We ran r2SCAN + spin-orbit coupling on CsCl-type TiRh (r2SCAN lattice parameters and atomic positions) (remark: the lattice has imaginary phonons at 295 K in one or more functionals) and found that its ρ₀λ product (constant mean free path approximation) is 5.49 ×10⁻¹⁶ Ω m².

When YRu₂Si₂ (I4/mmm, no. 139) (r2SCAN lattice parameters and atomic positions) is calculated with LAK, the product of bulk resistivity and electron mean free path for current along a, with constant mean free path is 15.7 ×10⁻¹⁶ Ω m², the product of bulk resistivity and electron mean free path for current along c, with constant mean free path is 9.91 ×10⁻¹⁶ Ω m² and the resistivity times electron mean free path (same λ for all states, from the directional mean of the conductivity) is 13.1 ×10⁻¹⁶ Ω m².

When ZrNiP₂ (P4/nmm, no. 129) (r2SCAN lattice parameters and atomic positions) is calculated with PBEsol, the product of bulk resistivity and electron mean free path for current along a, with constant mean free path is 15.2 ×10⁻¹⁶ Ω m², the product of bulk resistivity and electron mean free path for current along c, with constant mean free path is 53.6 ×10⁻¹⁶ Ω m² and the resistivity times electron mean free path (same λ for all states, from the directional mean of the conductivity) is 19.9 ×10⁻¹⁶ Ω m².

We ran r2SCAN on Pt₃In₇ (Im3̄m, no. 229) (r2SCAN lattice parameters and atomic positions) and found that its ρ₀λ product (constant mean free path approximation) is 21.0 ×10⁻¹⁶ Ω m².